First-principles data

- In3AlAs4 [#25]: PBE lattice parameter a 4.290 Å, b 8.601 Å, c-axis lattice parameter 6.067 Å, ρ_calc 4.978 g/cc, average nearest-neighbor distance ⟨dNN⟩ 2.581 Å